Computed values

When the band of the antisymmetric deformation of CH3 bonded to Si (6 modes per cell) at the reacting site after the step O-H* + HfCl4 → O-HfCl3* + HCl on α-cristobalite SiO2(101) with 2.4 OSiMe3 and 2.4 OH per nm² (1.6 nm² cell) is calculated with rev-vdW-DF2 (remark: such values missed their lab check in r2SCAN+rVV10; one of several forms of this termination; the product may have lower forms), the harmonic vibrational frequency (intensity-weighted average) is 1404 cm^-1. We ran PBEsol on HSE06 geometries on B on Al's site next to Mg on Al's site in wurtzite AlN (space group P63mc) (charge +1, spin 1, about Cs symmetry, nucleus: Al with 4 N at 1.87 to 1.91 Å, 5.88 Å from the atom with the most spin, mean of 2 alike) (remark: the isotropic part lacks core polarization) and found that its a_iso(²⁷Al) is -8.09 MHz and its ²⁷Al anisotropic hyperfine constant b (A∥ = a + 2b) is 0.26 MHz. When the C(O) defect in hexagonal La2O3 (spin-polarized, total moment 2 μB at charge state 0 and 1 μB at charge state -1) is calculated with r²SCAN (remark: the host also self-traps holes; such energies were too low in their lab check), the photon energy of vertical emission on hole capture at charge -1, if radiative is 1.61 eV and the vertical photoionisation energy for hole release from charge state 0 is 3.00 eV. We ran r²SCAN on Be1 Te1 (space group #216) (shear plane (111), shear direction [-1-12], remaining stresses zero) and found that its G (small strain) is 36 GPa.